Calculated properties

- C$_{11}$H$_{12}$ClNO$_{4}$ (space group P$\bar{1}$): r²SCAN+rVV10 electron density-of-states effective mass 9.5 m_e, CB effective density of states at 300 K 7.3e+20 per cm³, energy separation to the next conduction band 0.05 eV, m$_{h}$ 18 m_e, hole DOS mass m$_{dh}$ 10 m_e, 300 K effective density of valence-band states N$_{V}$ 8.4e+20 per cm³
- LiY$_{2}$CrO$_{6}$ (space group P2$_{1}$/c): r²SCAN+U electron density-of-states effective mass 5.5 m_e, CB effective density of states at 300 K 3.3e+20 per cm³, gap to the next-higher conduction band in the same spin channel 0.00 eV, exchange splitting between the conduction band minima of the two spin channels 0.97 eV, m$_{h}$ 3.8 m_e, hole DOS mass m$_{dh}$ 4.6 m_e
- melilite-type Ba$_{2}$MgGe$_{2}$O$_{7}$: r2SCAN electron density-of-states effective mass 0.42 m_e, CB effective density of states at 300 K 6.8e+18 per cm³, energy separation to the next conduction band 1.78 eV, m$_{h}$ 11 m_e, hole DOS mass m$_{dh}$ 17 m_e, 300 K effective density of valence-band states N$_{V}$ 1.8e+21 per cm³
- Pb$_{2}$SnAs$_{2}$S$_{6}$ (space group P$\bar{3}$): r²SCAN+rVV10 electron density-of-states effective mass 4.0 m_e, CB effective density of states at 300 K 2e+20 per cm³, energy separation to the next conduction band 0.00 eV, m$_{h}$ 0.36 m_e, hole DOS mass m$_{dh}$ 0.35 m_e, 300 K effective density of valence-band states N$_{V}$ 5.2e+18 per cm³